DFT results

MACE-MPA-0 (machine-learned potential) predicts that Ni2GeSi (Pmc21) (+2% uniaxial strain along [001]) has a mean atomic volume of 13 Å³ per atom. PBE predicts that rhombohedral Zr2Si3C5 (R3m, #160) has an enthalpy of formation of 0.0 eV per atom. PBEsol gives rhombohedral Al3Ga2PAs4 (R3m, #160) a hole conductivity effective mass (directional harmonic mean) of 0.185 m₀. PBE predicts that MoRuN2 (P3m1) (at 20 GPa) has a density of states within about 0.2 eV of the Fermi energy of 0.670 states/eV per atom.